Formula	Space group	Method	Remark	Result	experiment
Ni2CuAu	No. 119	DFT (r2SCAN)	-	net magnetic moment μ 0.32 μB/atom	-
La3NiSiS7	P1	DFT (r2SCAN)	-	E_hull 13 meV per atom; cohesive energy (E_coh) 5.34 eV/atom; calculated density 4.45 g cm⁻³	-
LaCe2RhPd2Pb3	No. 38	DFT (r2SCAN)	-	worst-axis resistivity scaling figure of merit ρ_0 × λ 54.5 ×10⁻¹⁶ Ω m²	-
V2Ga3Al4	C2/m	DFT (r2SCAN)	metallic, and in good metals electrons carry most of the heat	B/G ratio 1.92; longitudinal wave speed c_L 6.23 km/s; S-wave velocity V_S 3.45 km/s; average elastic wave velocity v_m 3.85 km/s; T_D 468 K; lower limit of lattice thermal conductivity 1.2 W/m-K	-
Co5As2	No. 185	DFT (r2SCAN)	-	ΔH_f 0.01 eV/atom	Co5As2 (phase not stated): formation enthalpy = -111.3 kJ/mol
Sc3RhPt2	No. 65	DFT (r2SCAN)	-	average Bader charge of Sc 1.65 e; average Bader charge of Rh -1.48 e; average Bader charge of Pt -1.73 e	-
ZrNbAs	No. 59	DFT (r2SCAN)	-	number of electrons in occupied 4p states per As atom 3.6; As 4p-band center vs. E_F (occupied states) -4.55 eV	-
Sr3ThS7	No. 44	r2SCAN+rVV10	-	conduction-band effective mass 0.54 m₀	-
Ce3Pd3Bi4	No. 220	r2SCAN+rVV10	-	DOS at the Fermi level (SOC included) 0.95 per eV per atom	-
Sr2Pd5P2	No. 123	DFT (r2SCAN)	-	imaginary part of the interband dielectric function at 3 eV 8.3; imaginary part of the interband dielectric function at 5 eV 5.0	-
GaCrF4	No. 15	hybrid DFT (HSE06)	-	theoretical E_g (direct) 2.65 eV	-
Zr2TiIr3	Imma	DFT (r2SCAN)	-	volume per atom 16.6 Å3/atom	-
AgCrSe2	No. 160	DFT (r2SCAN)	-	conduction-band effective mass 0.32 m₀	-
MnAs2Te4	No. 12	r2SCAN+rVV10	-	conduction-band effective mass 0.31 m₀	-
Sc3Pd2Ga	No. 123	DFT (r2SCAN)	-	ħω_p (intraband, unscreened) 4.89 eV; minimum unscreened plasma energy over polarizations 3.94 eV; lowest plasmon frequency 12.36 eV; negative of the ratio of the real to the imaginary part of the permittivity at 633 nm 0.27; solar absorptance at zero transmittance 43 %; visible light transmittance of a 10 nm film 39 %	-
MgZrAl	P-62m	DFT (r2SCAN)	metallic, and in good metals electrons carry most of the heat	B/G ratio 1.30; longitudinal wave speed c_L 6.64 km/s; S-wave velocity V_S 4.10 km/s; average elastic wave velocity v_m 4.52 km/s; T_D 497 K; lower limit of lattice thermal conductivity 1.1 W/m-K	-